Calculated properties

[HSE06-D3(BJ)//r2SCAN+rVV10] α-cristobalite SiO2(101) with 4.9 Si-CH3 per nm², etch step (*O)3Si(CH3) + HF(g) → (*O)2SiF(CH3) + *OH (HF breaking the Si-O back bond), 1.63 nm² cell (remark: not checked against measurements): initial-state adsorption energy Ead (negative for binding) = -0.38 eV, product energy relative to the separated reactants = 0.61 eV, ΔE_rxn (separated reactants → product, best site found) = -0.28 eV